Computed values

With HSE06, we obtain for Lu(Hf) in m-hafnium dioxide (charge 0, spin 1/2, about C1 symmetry, nucleus: O with 3 Hf at 2.04 to 2.20 Å, 2.69 Å from the atom with the most spin) (remark: a lower, rearranged state exists) a local p-channel spin population (PAW-sphere projection) of 0.057 electrons.
Calculations on interstitial H in amorphous In2O3 (in cells of 150 atoms) (sample #5, 150 atoms) with r2SCAN + transition-state theory (remark: a learned potential made the glass; not checked against measurements) yield an isotope ratio of diffusion coefficients D_H/D_D at T = 100 °C of 2.2, an isotope ratio of diffusion coefficients D_H/D_D at T = 200 °C of 1.9, an isotope ratio of diffusion coefficients D_H/D_D at T = 300 °C of 1.7 and an isotope ratio of diffusion coefficients D_H/D_D at T = 400 °C of 1.6.
Calculations on oxygen at an interstitial site near the junction of orthorhombic-phase Hf₀.₅Zr₀.₅O₂(100) and amorphous SiO₂ (4.8 Å from interface 1 in a-SiO₂, bonded to 2 Si for q = 0 and to 2 Si for q = -2) with HSE06 (remark: one site in one model; a metastable level; the defect moves or rebonds away from this site; its depth differs with its charge; this method missed its lab check) yield a trap energy above the o-Hf₀.₅Zr₀.₅O₂ valence band maximum, 0/-1 transition of 3.35 eV, a (0/-1) transition level below the conduction band minimum of orthorhombic Hf₀.₅Zr₀.₅O₂ of 2.22 eV, a 0/-1 trap level above the valence band edge of amorphous SiO₂ of 3.95 eV, a thermodynamic transition level (0/-1), energy below the conduction band minimum of amorphous SiO₂ of 3.53 eV, a trap energy above the o-Hf₀.₅Zr₀.₅O₂ valence band maximum, -1/-2 transition of 3.08 eV and a (-1/-2) transition level below the conduction band minimum of orthorhombic Hf₀.₅Zr₀.₅O₂ of 2.49 eV.
Calculations on Sc in place of one Si atom in the top plane of the Co/Si-terminated CoSi(100) surface with rev-vdW-DF2 (remark: this method missed its lab check on pure metals; the clean slab may be magnetic) yield an E_sub (Sc replacing Si, solid Sc and Si as references) of -0.30 eV.
With r2SCAN on a learned potential's geometries, we obtain for an added hydrogen atom in amorphous W₃₆Si₁₄N₅₀ (averaged over the simulated samples) (remark: a learned potential made the glass; too high, as those sites weren't relaxed in DFT) a median ΔE of the other sites relative to the lowest-energy site of 1.45 eV.
With rev-vdW-DF2, we obtain for the reaction AlCl3* → AlCl2* + Cl* on Al-terminated RuAl(100) precovered with 2.5 Me-amd per nm² (1.61 nm² cell, Me-amd: N,N'-dimethylacetamidinate) (remark: this method missed its lab check on clean surfaces' barriers; the barrier may be too high, as the path starts above the reactants' lowest state; the saddle has no imaginary mode on a rigid slab; the clean surface's cell may differ in width; the clean surface's value is doubtful) a ΔE_TS relative to the clean surface (gas-phase reference for both) of 0.08 eV.
With r2SCAN, we obtain for the Sr(Zr)–V(O) center in monoclinic zirconium oxide (P2₁/c) (charge -2, on the O site with 3 Zr at 2.05 to 2.16 Å, atom: O with 2 Zr at 1.96 to 2.06 Å and 1 Sr at 2.30 Å, 2.3 Å from the defect) (remark: the vacancy's electrons may be shared out unevenly) a ground-state partial charge on oxygen from Bader analysis of -1.29 e and a change in O Bader charge relative to the perfect crystal of 0.01 e.
Calculations on Cu(Si) in 4H-silicon carbide (4H phase, Si h site, -2 charge state with 1 unpaired electron, 1×10²⁰ defects per cm³, without scattering by free carriers, at 300 K in the relaxation time approximation) with PBEsol (partly with r2SCAN force constants) + T-matrix and Boltzmann transport (remark: the same calculation in r2SCAN missed its lab check on dopants that give free carriers; the defect's scattering is probably a little low; leaves out scattering by the defect's spin or reorientation; rough, as its electronic state depends on the k-points; sensitive to a small gap between the defect's levels) yield a phonon frequency at 50% thermal conductivity accumulation of 2.3 THz and a phonon mean-free-path threshold below which 50% of heat conduction occurs of 1300 nm.
With PBEsol on r2SCAN geometries, we obtain for Ta(Si) in titanium monosilicide (TiSi) (Pnma) (remark: not checked against measurements) a dissolution energy of Ta with elemental bulk Ta and Si as reference states of 3.56 eV.
With PBEsol, we obtain for the band of the bend of OH bonded to Si (mixed with the Si-O stretch of OH bonded to Si; the 3rd highest in wavenumber of 4 such; one mode per cell) at the reacting site after the step O-H* + Si(nPr)(OMe)3 → O-Si(nPr)(OMe)2* + MeOH on OH-terminated α-cristobalite SiO₂(101) with 4.9 single Si-OH groups per nm² (cell area 1.6 nm²) (remark: not checked against measurements; the product may have lower forms; rough, from few k-points) an IR intensity per cell summed over both in-plane directions of 4.2 km/mol.
With PBEsol on HSE06 geometries, we obtain for the Hᵢ–Hᵢ center in C-type yttrium(III) oxide (charge state +1, total spin 1/2, approximate point group C1) (remark: this charge is never the stable one) a sum of H atomic spin populations of 0.50 electrons, a sum of O atomic spin populations of 0.48 electrons and a sum of Y atomic spin populations of 0.02 electrons.
Calculations on the band of the antisymmetric N-C stretch of CH3 bonded to N (the highest in wavenumber of 3 such; one mode per cell) at the reacting site after the step Ti(NMe2)4 → Ti(NMe2)3* + NMe2* on clean Ru(0001) (cell area 1.0 nm²) with r2SCAN+rVV10 (remark: such values missed their lab check in r2SCAN+rVV10; the product may have lower forms) yield a wave number (harmonic) of 1171 1/cm.
With PBE0-D3(BJ)//ωB97X-D3(BJ), we obtain for the gas-phase dissociative electron attachment e⁻ + Pt(MeCp)HMe2 → Pt(MeCp)HMe + CH3⁻ (remark: not checked against measurements) a thermodynamic threshold (T = 0 K) of 2.36 eV.
With r2SCAN molecular dynamics, we obtain for a recoil event initiated on the gallium sublattice of gallium(III) phosphide (GaP) (F4̄3m) (E_recoil = 35.7 eV, single run, T = 0 K, N = 144 atoms, CN = 4 (P), PKA direction [1 1 0.17], 28° off the PKA→P bond vector, impact parameter b = 0.5 Å to Ga 3.8 Å ahead) a PKA displacement magnitude Δr(t = 57.6 fs) of 2.96 Å, a PKA displacement magnitude Δr(t = 86.4 fs) of 3.34 Å, a PKA displacement magnitude Δr(t = 130.55 fs) of 3.92 Å, a PKA displacement magnitude Δr(t = 194.48 fs) of 4.52 Å, a PKA displacement magnitude Δr(t = 291.74 fs) of 4.36 Å and a PKA displacement magnitude Δr(t = 434.2 fs) of 3.30 Å.
With RPBE on rescaled r2SCAN geometries, we obtain for interstitial B in PtAl2 (Fm-3m) (B takes a site of Pt and pushes that atom out, under 1 bar each of B2H6 and H2, if no compound forms) (remark: not checked against measurements; the lowest interstitial has a host atom off its site, which may take a high barrier to reach; in the undisturbed crystal it would dissolve less, bind to vacancies much more strongly and perhaps move faster) a log₁₀ c_eq (dissolved B atoms per host atom, T = 100 °C) of -13.4 and a log₁₀ c_eq (dissolved B atoms per host atom, T = 400 °C) of -4.8.
Calculations on gaseous MoCl5(SMe) (name: pentachloro(methanethiolato)molybdenum) with ωB97M-V//ωB97X-D3(BJ) (remark: spin-contaminated) yield a ΔE_relax (anion, neutral geometry → anion geometry) of -0.61 eV.